DFT results

Crystal  Space group  System  Functional  Result
ZrBaO$_3$  I4/mcm  [100], [001] shear strain component = +2.25%  DFT (PBEsol)  median photon energy of the optical transitions 8.123 eV; elastic strain energy 1.700 meV/atom; τ$_{shear}$ 1.750 GPa
ScAl3N4  P-43m  -  DFT (PBEsol)  median photon energy of the optical transitions 6.798 eV; energy relative to the ordered Amm2 structure -5.799 meV/atom
ordered Cd$_{0.75}$Zn$_{0.25}$S  R$\bar{3}$m  -  SCAN+rVV10  median photon energy of the optical transitions 4.971 eV
ZnBa$_3$Se$_4$  R$\bar{3}$c  uniaxial [0001] strain of -0.8%  DFT (r2SCAN)  median photon energy of the optical transitions 5.938 eV; elastic strain energy 0.432 meV/atom; applied uniaxial stress (σ > 0 for tension) -0.473 GPa
Tl$_2$PtF$_6$  P$\bar{3}$m1  uniaxial [1$\bar{1}$00] strain of +3%  DFT (r2SCAN)  median photon energy of the optical transitions 7.170 eV; elastic strain energy 1.151 meV/atom; applied uniaxial stress (σ > 0 for tension) 0.933 GPa
TaCoSi  F-43m  -  DFT (PBEsol)  median photon energy of the optical transitions 3.192 eV
SnCaC$_2$O$_6$  R$\bar{3}$  -  DFT (LDA)  median photon energy of the optical transitions 7.158 eV
Mg$_3$BN$_3$  P4/mmm  -  DFT (r2SCAN)  median photon energy of the optical transitions 7.829 eV
SnNa$_2$Cl$_4$I$_2$  I4/mmm  -  DFT (r2SCAN)  median photon energy of the optical transitions 7.869 eV
chalcopyrite AlAgSe$_2$  -  -  DFT (r2SCAN)  median photon energy of the optical transitions 5.851 eV
RbAs$_4$N$_3$O$_6$  P6/mmm  lattice parameters set to KAs$_4$N$_3$O$_6$ values  rev-vdW-DF2  median photon energy of the optical transitions 6.874 eV
ZrBaF$_6$  Fm$\bar{3}$m  biaxially strained by -0.75% in the (110) plane  DFT (r2SCAN)  median photon energy of the optical transitions 12.56 eV; elastic strain energy 0.809 meV/atom; mean biaxial stress (tension positive) -0.502 GPa
HfGe2SiO8  Pmmn  -  DFT (PBEsol)  median photon energy of the optical transitions 9.669 eV
rhombohedral double perovskite BiBa$_2$SbO$_6$  -  biaxially strained by +0.5% in the (0001) plane  DFT (r2SCAN)  median photon energy of the optical transitions 7.536 eV; elastic strain energy 0.460 meV/atom; mean biaxial stress (tension positive) 1.121 GPa
CS$_2$  Cmce  at a pressure of 2 GPa  rev-vdW-DF2  median photon energy of the optical transitions 3.781 eV
α-TeO2  P41212  +1% biaxial strain in the (001) plane  HSE06+BSE  median photon energy of the optical transitions 5.718 eV
In$_4$PAs$_2$Sb  I$\bar{4}$  -  DFT (r2SCAN)  median photon energy of the optical transitions 3.300 eV
Föppl-structure LiO  -  uniaxial [1$\bar{1}$00] strain of +0.75%  TASK  median photon energy of the optical transitions 12.68 eV
chalcopyrite MgSiAs2  I-42d  -1.5% biaxial strain in the (100) plane  DFT (PBEsol)  median photon energy of the optical transitions 3.906 eV; elastic strain energy 3.051 meV/atom; mean biaxial stress (tension positive) -1.373 GPa
SrTaNO2  Pmc21  -2% uniaxial strain along [010]  DFT (r2SCAN)  median photon energy of the optical transitions 6.477 eV; elastic strain energy 4.419 meV/atom; applied uniaxial stress (σ > 0 for tension) -5.160 GPa
SiO2  P6322  -2.4% uniaxial strain along [11-20], other dimensions held  DFT (PBEsol)  median photon energy of the optical transitions 12.82 eV
WTeO$_6$  P$\bar{3}$  -  HSEsol  median photon energy of the optical transitions 6.275 eV
tetragonal Ti$_3$Bi$_4$O$_{12}$  -  at a pressure of 7.5 GPa  TASK  median photon energy of the optical transitions 7.143 eV
ZrCu$_3$LiTe$_4$  P$\bar{4}$3m  [001], [110] shear strain component = +3.6%  r2SCAN-L  median photon energy of the optical transitions 3.960 eV
BiInSb$_2$S$_3$Te$_3$  Pm  -  HSE06+D3(BJ)  median photon energy of the optical transitions 2.678 eV
H$_4$GeNBr$_3$  R3  lattice parameters set to H$_4$GeNCl$_3$ values  OFR2  median photon energy of the optical transitions 5.460 eV
NbCuO$_3$  P2$_1$/c  biaxially strained by +2% in the (001) plane  HLE16  median photon energy of the optical transitions 3.521 eV
2H-WTe$_2$  -  uniaxially strained by +1.5% along [11$\bar{2}$0], zero transverse strain  hybrid DFT (HSE06)  median photon energy of the optical transitions 4.036 eV
Mg2La3YO8  Amm2  -  DFT (PBEsol)  median photon energy of the optical transitions 7.861 eV
Al4N3P  Cm  on the lattice of Ga4N3P  DFT (r2SCAN)  median photon energy of the optical transitions 6.972 eV
HfGeO$_4$  I4$_1$/a  biaxially strained by +2.4% in the (110) plane  DFT (r2SCAN)  median photon energy of the optical transitions 9.848 eV; mean biaxial stress (tension positive) 8.675 GPa
PdLu$_2$BaO$_5$  P4/mbm  lattice parameters set to BaLa$_2$PdO$_5$ values  DFT (r2SCAN)  median photon energy of the optical transitions 6.880 eV